First-principles data

Crystal & Case & Functional & Remark & log10 of the equilibrium share of formula units existing as monomer at 100 °C & log10 of the equilibrium share of formula units existing as monomer at 200 °C & log10 of the equilibrium share of formula units existing as monomer at 300 °C & log10 of the equilibrium share of formula units existing as monomer at 400 °C \\
\hline
gaseous RuF5 & 10 Pa in 100 Pa of N2 & ωB97M-V//PBE0-D3(BJ) & not checked against measurements; spin-contaminated; a ground state's spin is unsure & -6.2 & -3.1 & -1.3 & -0.1 \\
gaseous Nb(CH3O)5 & 10 Pa in N2 carrier gas at 100 Pa & r2SCAN-D4//PBE0-D3(BJ) & not checked against measurements & -1.3 & 0.0 & 0.0 & 0.0 \\